amorphous oxide of In and Ga in the atomic ratio 1:5, O atom (neighbours Ga at 1.86 Å (which has 4 O), Ga at 1.87 Å (3 O), Ga at 1.99 Å (4 O); 3.68 Å from the defect) at an O vacancy holding one H (charge 0; as H on metal; the missing O was bonded to 1 In and 2 Ga; nearest metals In at 1.9 Å, Ga at 2.0 Å, Ga at 2.3 Å, Ga at 3.2 Å and Ga at 3.6 Å)
functional: LAK on r2SCAN geometries
remark: a learned potential made the glass; this form is never the stable one in HSE06
local s spin magnetization inside the PAW sphere: 0.009 electrons
spin-up minus spin-down p occupancy of the atom's PAW sphere: 0.085 electrons

amorphous In-Ga-Zn oxide (In:Ga:Zn = 1:3:6), Ga atom (neighbours O at 1.80, 1.83, 1.88 and 1.90 Å; nearest metal Zn at 3.11 Å; 4.53 Å from the defect) at an O vacancy (charge +1; the missing O was bonded to 1 Ga and 3 Zn; nearest metals Zn at 1.7 Å, Zn at 2.0 Å, Zn at 2.6 Å, Ga at 2.7 Å and Ga at 3.4 Å)
functional: HSE06 on r2SCAN geometries
remark: a learned potential made the glass; this form is never the stable one in HSE06
local s spin magnetization inside the PAW sphere: 0.002 electrons
spin-up minus spin-down p occupancy of the atom's PAW sphere: 0.003 electrons
d component of the site-projected spin magnetisation (PAW sphere): 0.001 electrons

amorphous InGaZnO4 with a low mass density of 4.75 g cm⁻³, In atom (neighbours O at 2.10, 2.11, 2.15, 2.19 and 2.22 Å; nearest metal Ga at 3.01 Å; 7.28 Å from the defect) at an O vacancy holding one H (charge 0; as H on metal; the missing O was bonded to 1 Ga and 3 Zn; nearest metals Ga at 1.6 Å, Zn at 1.8 Å, Zn at 2.2 Å, Zn at 3.7 Å and Zn at 3.8 Å)
functional: r²SCAN
remark: a learned potential made the glass; this form is never the stable one in HSE06
local s spin magnetization inside the PAW sphere: 0.003 electrons
spin-up minus spin-down p occupancy of the atom's PAW sphere: 0.001 electrons
d component of the site-projected spin magnetisation (PAW sphere): 0.000 electrons

amorphous oxide of In and Zn in the atomic ratio 1:2, O atom (neighbours Zn at 1.89 Å (which has 3 O), Zn at 1.99 Å (3 O), Zn at 2.03 Å (4 O), Zn at 2.31 Å (5 O), In at 2.64 Å (6 O); 2.53 Å from the defect) at an O vacancy (charge +1; the missing O was bonded to 3 Zn; nearest metals Zn at 1.7 Å, Zn at 1.8 Å, Zn at 2.1 Å, Zn at 2.9 Å and Zn at 3.2 Å)
functional: LAK on r2SCAN geometries
remark: a learned potential made the glass; it may ionize in a larger cell; this form is never the stable one in HSE06
local s spin magnetization inside the PAW sphere: 0.005 electrons
spin-up minus spin-down p occupancy of the atom's PAW sphere: 0.061 electrons